{"formula": "tetragonal In2 Ir1 O6", "sg": "P42/mnm", "case": "(110) facet, O-terminated, with 2 O beneath, from the bulk band edges", "xc": "DFT-HSE06", "electron affinity [eV]": 6.40}
{"formula": "monoclinic Nb2 O12 Y5", "sg": "C2/m", "case": "(11-2) facet, O-terminated, with NbO4, O and 2 Y beneath, from the bulk band edges", "xc": "DFT-r2SCAN", "electron affinity [eV]": 2.83}